Relaxed structures from a DFT study of AlMe2(OiPr) adsorbed on bare GaN(10-10)

They can include metastable forms and reference structures, such as a clean host or a free molecule. Learned potentials proposed many of the starting structures, and made any amorphous part.

A slab (AlC5Ga48H13N48O), relaxed in r2SCAN+rVV10 with the first 48 atoms held:
116
Lattice="10.8451 0 0 -4.9375 9.0948 0 0 0 33" pbc="T T F"
N 8.517 0.959 5
N 0.464 2.475 5
N 3.256 3.991 5
N 6.048 5.507 5
N -2.005 7.022 5
N 0.787 8.538 5
Ga 1.319 0.9 5.248
Ga 4.111 2.416 5.248
Ga 6.903 3.932 5.249
Ga -1.15 5.448 5.248
Ga 1.642 6.963 5.248
Ga 4.434 8.479 5.248
Ga 6.825 0.746 5.797
Ga -1.228 2.262 5.797
Ga 1.564 3.777 5.797
Ga 4.356 5.293 5.797
Ga -3.697 6.809 5.797
Ga -0.904 8.325 5.797
N 3.105 0.939 5.881
N 5.897 2.455 5.882
N -2.155 3.97 5.882
N 0.637 5.486 5.881
N 3.429 7.002 5.881
N -4.624 8.518 5.881
N 7.118 0.207 7.729
N -0.935 1.723 7.729
N 1.857 3.238 7.729
N 4.649 4.754 7.729
N -3.404 6.27 7.729
N -0.612 7.786 7.729
Ga -0.011 0.02 7.779
Ga 2.781 1.536 7.779
Ga 5.574 3.052 7.779
Ga -2.48 4.567 7.779
Ga 0.313 6.083 7.779
Ga 3.105 7.599 7.779
N 1.699 0.199 8.649
Ga 8.215 1.515 8.622
N 4.491 1.715 8.649
Ga 0.163 3.03 8.622
N 7.283 3.232 8.65
Ga 2.955 4.546 8.622
N -0.769 4.747 8.649
Ga 5.747 6.062 8.622
N 2.023 6.262 8.649
Ga -2.306 7.577 8.622
N 4.815 7.778 8.649
Ga 0.486 9.093 8.622
Ga 1.394 0.761 10.497
N 8.519 0.953 10.479
Ga 4.19 2.268 10.507
N 0.464 2.475 10.479
Ga 6.977 3.795 10.505
N 3.259 3.985 10.479
Ga -1.073 5.308 10.505
N 6.053 5.514 10.486
Ga 1.716 6.826 10.506
N -2.004 7.02 10.477
Ga 4.514 8.332 10.508
N 0.778 8.537 10.486
Ga 6.806 0.776 11.348
Ga 9.594 2.298 11.342
Ga 1.546 3.817 11.343
Ga 4.34 5.325 11.348
N 3.083 0.957 11.397
N 5.886 2.48 11.394
N -2.171 3.999 11.395
N 0.621 5.516 11.398
Ga -3.696 6.842 11.376
N 3.413 7.025 11.395
Ga -0.934 8.341 11.376
N -4.628 8.546 11.396
N 7.137 0.177 13.244
N 9.921 1.699 13.235
N 1.869 3.217 13.235
N 4.661 4.721 13.245
Ga 2.807 1.515 13.286
Ga 5.594 3.016 13.326
Ga 8.377 4.541 13.319
Ga 0.327 6.06 13.326
N -3.377 6.262 13.256
Ga 3.122 7.561 13.327
N -0.623 7.757 13.258
Ga 5.901 9.081 13.285
Ga 5.348 0.122 13.869
Ga 8.138 1.655 13.881
Ga 0.082 3.177 13.864
Ga 2.876 4.687 13.884
Ga 5.682 6.191 13.87
N 1.679 0.238 14.14
N 4.494 1.7 14.09
N 7.285 3.233 14.127
N -0.773 4.748 14.123
N 2.019 6.263 14.131
Ga -2.341 7.636 14.114
N 4.825 7.767 14.091
O -2.408 7.803 16.028
Al 1.617 0.344 16.058
H 8.069 5.095 16.146
H -0.395 6.008 16.301
H 3.686 1.894 16.543
H 2.179 2.797 16.523
H 10.072 1.108 16.555
H 5.139 8.449 16.583
C 2.636 1.843 16.831
C 10.665 0.23 16.858
H 6.747 5.993 16.947
C -3.049 5.692 17.02
C -2.157 6.91 17.14
C -0.684 6.571 17.192
H -0.082 7.479 17.259
H 2.572 1.841 17.925
H 7.899 5.05 17.898
H -0.127 0.289 17.951
H -2.438 7.48 18.035
H -0.466 5.953 18.066

A slab (AlC5Ga48H13N48O), relaxed in r2SCAN+rVV10 with the first 48 atoms held:
116
Lattice="10.8451 0 0 -4.9375 9.0948 0 0 0 33" pbc="T T F"
N 8.517 0.959 5
N 0.464 2.475 5
N 3.256 3.991 5
N 6.048 5.507 5
N -2.005 7.022 5
N 0.787 8.538 5
Ga 1.319 0.9 5.248
Ga 4.111 2.416 5.248
Ga 6.903 3.932 5.249
Ga -1.15 5.448 5.248
Ga 1.642 6.963 5.248
Ga 4.434 8.479 5.248
Ga 6.825 0.746 5.797
Ga -1.228 2.262 5.797
Ga 1.564 3.777 5.797
Ga 4.356 5.293 5.797
Ga -3.697 6.809 5.797
Ga -0.904 8.325 5.797
N 3.105 0.939 5.881
N 5.897 2.455 5.882
N -2.155 3.97 5.882
N 0.637 5.486 5.881
N 3.429 7.002 5.881
N -4.624 8.518 5.881
N 7.118 0.207 7.729
N -0.935 1.723 7.729
N 1.857 3.238 7.729
N 4.649 4.754 7.729
N -3.404 6.27 7.729
N -0.612 7.786 7.729
Ga -0.011 0.02 7.779
Ga 2.781 1.536 7.779
Ga 5.574 3.052 7.779
Ga -2.48 4.567 7.779
Ga 0.313 6.083 7.779
Ga 3.105 7.599 7.779
N 1.699 0.199 8.649
Ga 8.215 1.515 8.622
N 4.491 1.715 8.649
Ga 0.163 3.03 8.622
N 7.283 3.232 8.65
Ga 2.955 4.546 8.622
N -0.769 4.747 8.649
Ga 5.747 6.062 8.622
N 2.023 6.262 8.649
Ga -2.306 7.577 8.622
N 4.815 7.778 8.649
Ga 0.486 9.093 8.622
Ga 1.395 0.761 10.498
N 8.521 0.954 10.48
Ga 4.189 2.268 10.509
N 0.464 2.475 10.48
Ga 6.978 3.794 10.506
N 3.258 3.985 10.48
Ga -1.073 5.307 10.505
N 6.052 5.512 10.483
Ga 1.716 6.825 10.506
N -2.003 7.02 10.475
Ga 4.515 8.333 10.509
N 0.78 8.537 10.484
Ga 6.807 0.777 11.346
Ga 9.597 2.297 11.344
Ga 1.545 3.816 11.346
Ga 4.34 5.325 11.347
N 3.082 0.958 11.401
N 5.886 2.48 11.394
N -2.17 3.998 11.396
N 0.621 5.514 11.4
Ga -3.698 6.842 11.368
N 3.413 7.026 11.394
Ga -0.931 8.344 11.37
N -4.627 8.548 11.401
N 7.137 0.179 13.243
N -0.921 1.703 13.241
N 1.865 3.216 13.241
N 4.661 4.722 13.244
N -3.382 6.256 13.24
N -0.615 7.759 13.244
Ga 2.803 1.514 13.296
Ga 5.593 3.017 13.325
Ga 8.377 4.541 13.32
Ga 0.328 6.061 13.329
Ga 3.123 7.564 13.326
Ga 5.905 9.084 13.295
Ga 5.347 0.126 13.864
Ga 8.139 1.656 13.88
Ga 0.078 3.186 13.874
Ga 2.877 4.688 13.884
Ga 5.681 6.194 13.868
N 4.493 1.703 14.093
N 7.284 3.233 14.127
N -0.778 4.759 14.136
N 2.022 6.264 14.131
Ga -2.337 7.627 14.08
N 4.825 7.77 14.093
N 1.685 0.228 14.156
O -2.362 7.717 15.986
Al 1.657 0.268 16.084
H 7.489 5.18 16.079
H 2.292 2.708 16.549
H 10.118 1.041 16.564
H 3.76 1.753 16.624
H -1.18 6.168 16.625
H 5.171 8.385 16.618
C 10.704 0.164 16.884
C 2.699 1.738 16.877
C 7.607 5.714 17.027
C -2.079 6.691 16.969
H 6.682 6.244 17.272
H 7.782 4.956 17.793
H -0.093 0.237 17.976
H 2.6 1.739 17.968
H -1.009 8.097 18.21
C -1.817 7.369 18.297
H -2.716 7.886 18.646
H -1.54 6.631 19.05

A slab (AlC5Ga48H13N48O), relaxed in r2SCAN+rVV10 with the first 48 atoms held:
116
Lattice="10.8451 0 0 -4.9375 9.0948 0 0 0 33" pbc="T T F"
N 8.517 0.959 5
N 0.464 2.475 5
N 3.256 3.991 5
N 6.048 5.507 5
N -2.005 7.022 5
N 0.787 8.538 5
Ga 1.319 0.9 5.248
Ga 4.111 2.416 5.248
Ga 6.903 3.932 5.249
Ga -1.15 5.448 5.248
Ga 1.642 6.963 5.248
Ga 4.434 8.479 5.248
Ga 6.825 0.746 5.797
Ga -1.228 2.262 5.797
Ga 1.564 3.777 5.797
Ga 4.356 5.293 5.797
Ga -3.697 6.809 5.797
Ga -0.904 8.325 5.797
N 3.105 0.939 5.881
N 5.897 2.455 5.882
N -2.155 3.97 5.882
N 0.637 5.486 5.881
N 3.429 7.002 5.881
N -4.624 8.518 5.881
N 7.118 0.207 7.729
N -0.935 1.723 7.729
N 1.857 3.238 7.729
N 4.649 4.754 7.729
N -3.404 6.27 7.729
N -0.612 7.786 7.729
Ga -0.011 0.02 7.779
Ga 2.781 1.536 7.779
Ga 5.574 3.052 7.779
Ga -2.48 4.567 7.779
Ga 0.313 6.083 7.779
Ga 3.105 7.599 7.779
N 1.699 0.199 8.649
Ga 8.215 1.515 8.622
N 4.491 1.715 8.649
Ga 0.163 3.03 8.622
N 7.283 3.232 8.65
Ga 2.955 4.546 8.622
N -0.769 4.747 8.649
Ga 5.747 6.062 8.622
N 2.023 6.262 8.649
Ga -2.306 7.577 8.622
N 4.815 7.778 8.649
Ga 0.486 9.093 8.622
Ga 1.393 0.764 10.506
N 8.52 0.952 10.477
Ga 4.188 2.274 10.505
N 0.47 2.484 10.487
Ga 6.976 3.794 10.505
N 3.258 3.987 10.474
Ga -1.069 5.3 10.506
N 6.039 5.507 10.482
Ga 1.718 6.826 10.496
N -1.997 7.02 10.482
Ga 4.509 8.33 10.51
N 0.788 8.539 10.479
Ga 6.81 0.782 11.349
Ga 9.6 2.291 11.345
Ga -3.714 6.84 11.34
Ga -0.922 8.366 11.349
N 3.088 0.967 11.401
N 5.884 2.481 11.394
Ga 1.572 3.81 11.379
N 8.674 3.994 11.391
Ga 4.325 5.309 11.373
N 0.636 5.515 11.398
N 3.4 7.019 11.409
N -4.638 8.542 11.395
N 7.134 0.181 13.232
N 9.918 1.691 13.239
N 4.643 4.736 13.235
N -3.382 6.246 13.236
Ga 2.792 1.514 13.33
Ga 5.592 3.034 13.314
N 1.886 3.236 13.256
Ga 8.376 4.529 13.32
Ga 0.313 6.042 13.276
Ga 3.123 7.566 13.302
N -0.588 7.766 13.25
Ga 5.913 9.08 13.322
Ga 0.095 3.163 13.85
Ga 5.354 0.156 13.894
Ga 8.138 1.653 13.906
Ga 5.673 6.191 13.851
Ga -2.382 7.725 13.868
N 1.695 0.201 14.129
N 4.489 1.73 14.126
N 7.277 3.238 14.131
N -0.766 4.739 14.093
N 4.812 7.763 14.105
Ga 2.965 4.552 14.178
N 1.994 6.268 14.175
H 8.894 0.338 15.699
Al 1.919 6.189 16.035
H 1.499 8.9 15.959
H 4.208 3.732 16.101
C 3.27 4.29 16.191
H 7.92 1.703 16.449
C 8.299 0.682 16.561
H 2.56 3.624 16.683
H -0.02 4.599 16.751
O 2.758 7.484 16.816
C 2.239 8.78 16.807
H 3.545 5.088 16.906
H -0.483 6.271 16.89
C 0.359 5.582 17.03
H 8.997 0.672 17.402
H 5.99 1.004 18.053
H 0.594 5.58 18.099
C 1.471 9.091 18.083
H 0.658 8.377 18.222
H 2.147 9.012 18.937

A slab (AlC5Ga48H13N48O), relaxed in r2SCAN+rVV10 with the first 48 atoms held:
116
Lattice="10.8451 0 0 -4.9375 9.0948 0 0 0 33" pbc="T T F"
N 8.517 0.959 5
N 0.464 2.475 5
N 3.256 3.991 5
N 6.048 5.507 5
N -2.005 7.022 5
N 0.787 8.538 5
Ga 1.319 0.9 5.248
Ga 4.111 2.416 5.248
Ga 6.903 3.932 5.249
Ga -1.15 5.448 5.248
Ga 1.642 6.963 5.248
Ga 4.434 8.479 5.248
Ga 6.825 0.746 5.797
Ga -1.228 2.262 5.797
Ga 1.564 3.777 5.797
Ga 4.356 5.293 5.797
Ga -3.697 6.809 5.797
Ga -0.904 8.325 5.797
N 3.105 0.939 5.881
N 5.897 2.455 5.882
N -2.155 3.97 5.882
N 0.637 5.486 5.881
N 3.429 7.002 5.881
N -4.624 8.518 5.881
N 7.118 0.207 7.729
N -0.935 1.723 7.729
N 1.857 3.238 7.729
N 4.649 4.754 7.729
N -3.404 6.27 7.729
N -0.612 7.786 7.729
Ga -0.011 0.02 7.779
Ga 2.781 1.536 7.779
Ga 5.574 3.052 7.779
Ga -2.48 4.567 7.779
Ga 0.313 6.083 7.779
Ga 3.105 7.599 7.779
N 1.699 0.199 8.649
Ga 8.215 1.515 8.622
N 4.491 1.715 8.649
Ga 0.163 3.03 8.622
N 7.283 3.232 8.65
Ga 2.955 4.546 8.622
N -0.769 4.747 8.649
Ga 5.747 6.062 8.622
N 2.023 6.262 8.649
Ga -2.306 7.577 8.622
N 4.815 7.778 8.649
Ga 0.486 9.093 8.622
Ga 1.419 0.78 10.469
N 8.506 0.96 10.467
Ga 4.175 2.268 10.529
N 0.472 2.478 10.471
Ga 6.966 3.789 10.508
N 3.247 3.991 10.505
Ga -1.054 5.312 10.509
N 6.042 5.504 10.482
Ga 1.727 6.825 10.533
N -1.987 7.019 10.467
Ga 4.482 8.337 10.47
N 0.78 8.536 10.487
Ga 6.798 0.777 11.348
Ga -1.257 2.333 11.31
N -4.614 8.498 11.264
N 3.065 0.955 11.445
N 5.87 2.483 11.423
Ga 1.531 3.796 11.405
N -2.183 4.02 11.381
Ga 4.342 5.327 11.364
N 0.637 5.514 11.419
Ga -3.664 6.8 11.36
Ga -0.936 8.338 11.397
N 3.442 7.052 11.463
Ga 0.02 0.016 13.001
N 9.906 1.684 13.114
N -3.381 6.28 13.241
N -0.623 7.769 13.244
N 7.131 0.189 13.261
N 1.841 3.19 13.301
Ga -2.447 4.559 13.327
N 4.662 4.782 13.292
Ga 2.76 1.479 13.38
Ga 5.576 3.034 13.362
Ga 0.317 6.05 13.354
Ga 3.143 7.609 13.403
Ga 8.15 1.681 13.825
Ga 5.329 0.129 13.873
Ga 2.852 4.679 13.895
Ga 5.708 6.252 13.887
Ga 0.057 3.051 14.082
N 7.287 3.243 14.124
N -0.753 4.707 14.116
N 1.577 0.14 14.162
N 4.468 1.708 14.153
N 2.042 6.283 14.163
Ga -2.291 7.574 14.281
N 4.939 7.943 14.252
Al 0.257 0.047 15.518
O -0.083 1.862 15.705
H -0.829 6.653 16.137
C -1.829 7.091 16.135
H 0.834 4.355 16.366
H -1.673 3.884 16.482
H -2.505 6.348 16.561
H 1.983 3.062 16.829
H -1.838 7.971 16.783
C -0.1 2.516 17.012
C 1.025 3.533 17.065
H 8.6 2.37 17.207
C -1.463 3.131 17.245
H 6.207 7.216 17.202
C 6.121 8.303 17.274
H 5.152 8.507 17.745
H 0.087 1.733 17.751
H -3.947 8.638 17.965
H 1.095 3.967 18.064
H -1.498 3.608 18.227

The free adsorbate (AlC5H13O), relaxed in r2SCAN+rVV10:
20
AlC5H13O
Al 0.493 -1.327 -0.063
C 2.396 -0.903 -0.103
H 3.014 -1.794 -0.241
H 2.727 -0.413 0.817
H 2.635 -0.214 -0.918
C -0.205 -3.099 -0.442
H 0.12 -3.456 -1.423
H -1.296 -3.13 -0.42
H 0.162 -3.834 0.281
C -2.191 1.664 0.202
C -0.805 1.21 0.628
C 0.284 2.044 -0.029
O -0.668 -0.16 0.321
H -2.365 2.705 0.482
H -2.953 1.043 0.672
H -2.296 1.573 -0.882
H -0.722 1.324 1.719
H 1.274 1.733 0.306
H 0.235 1.931 -1.116
H 0.16 3.102 0.208
